First-principles data

Li2 O6 Te1 Zr1 (No. 146) by r2SCAN, static, by perturbation theory => zero-frequency second-order non-linear optical coefficient d of the powder 1.68 pm/V, static-limit second-order nonlinear coefficient d for identical polarisations at the optimum orientation 2.98 pm/V
LaTh3C3N (Pm-3m) by anisotropic Eliashberg theory in PBEsol => superconducting critical temperature Tc (anisotropic Migdal–Eliashberg) 3.3 K
Cu1 Si1 Y1 (No. 194) by DFT (r2SCAN) => ρ(300 K) 45.7 micro-ohm cm
ScCuSn (P63mc), element: Sn by r2SCAN, harmonic => RMS displacement of Sn along one axis at 298 K (r2SCAN) 0.074 angstrom
Cs1 O2 P1 Se1 (No. 2) by r2SCAN+rVV10 => net magnetization 0.00 μB/atom
Ag1 As2 Na1 S4 (No. 1) by DFT (r2SCAN) => V/N 21.9 Å³ per atom
Au5 Cs1 Rb2 Zn2 (No. 38) by DFT (r2SCAN) => ρ 8.51 g/cc, energy above the convex hull of competing phases 43 meV per atom, atomization energy per atom 2.53 eV atom⁻¹, density of states at the Fermi level 0.20 per eV per atom
Ga5 Ni4 (No. 12) by DFT (r2SCAN) => V/N 12.8 Å³ per atom